{"formula": "NiAgCu3Al2", "sg": "#8", "xc": "r²SCAN", "remark": "doubtful: the cell and its end members may not have kept one structure", "enthalpy of mixing ΔH_mix from the C2/m end members Ag2Cu3Al2 and Ni2Cu3Al2 [meV atom⁻¹]": 19.86}